formula & space group & case & method & result \\
\hline
Hf$_{11}$ZrNi$_{12}$ & Imm2 & - & r2SCAN & bulk modulus 161 GPa \\
TlGaF6 & R-3 & - & DD-r2SCANH with spin-orbit coupling & calculated band gap 7.66 eV \\
MgBeSe2 & I-42d & (102) surface & r2SCAN & surface energy 0.50 J/m² \\
calcium dialuminate & Cmcm & - & DD-r2SCANH & calculated band gap 8.26 eV \\
Ti$_{4}$NbSbO$_{13}$ & P2/m & - & r2SCAN+U & net magnetic moment 0.00 μB per atom \\
NiZnSi & P4/nmm & - & r2SCAN & shear modulus 47 GPa; Young's modulus 126 GPa \\
CaScGaO$_{4}$ & Pnma & - & r2SCAN & density 4.70 g/cm³; energy above competing phases 28 meV/atom; cohesive energy 5.95 eV/atom \\
chromium disilicide & I4/mmm & - & r2SCAN & net magnetic moment 0.00 μB per atom \\